Calculated properties

Formula	Case	Method	Remark	Result
free-standing (10-10) film of 3 cation layers cut from hexagonal (P-3m1) La2O3	bare slab, Miller indices for a 3.9 × 3.9 × 6.1 Å cell	r²SCAN+rVV10	this method missed its lab check	change from the bulk in the spacing between cation layers 1 and 2 (counted from the surface, mean of both faces) -1.0 %
2H-WSe2	sodium-for-tungsten substitution	HSE06 hybrid DFT	-	zero phonon line (hole capture at charge -2) 0.93 eV; relaxation energy (hole capture at charge -2) 0.08 eV; mean phonon energy (hole capture at charge -2) 18 meV; lower bound on the Huang Rhys factor (hole capture at charge -2) 4.5; classical barrier to nonradiative capture (hole capture at charge -2) 2.25 eV; emission peak if radiative (hole capture at charge -2) 0.85 eV
gas-phase dissociative electron attachment e⁻ + CH2=C=CH2 → CH2C≡CH + H⁻	parent molecule: allene	B2GP-PLYP-D3(BJ)//ωB97X-D3(BJ)	not checked against measurements	thermochemical threshold energy at 0 K 3.26 eV
gaseous WPhCl5	name: pentachloro(phenyl)tungsten	binary-encounter-Bethe (BEB) theory on Hartree-Fock orbitals with an ωB97M-V threshold	not checked against measurements; Hartree-Fock's electronic state may differ from DFT's	peak total electron-impact ionization cross section 30.8 Å²; electron energy at the peak of the ionization cross section 74 eV